DFT results

r2SCAN+rVV10 predicts that a free-standing (101) film of 3 cation layers cut from tetragonal (P42/nmc) HfO2 (indexed on a 3.6 × 3.6 × 5.2 Å cell, bare) (remark: not checked against measurements; rough) has a ΔE(S→T) of 5.2 eV.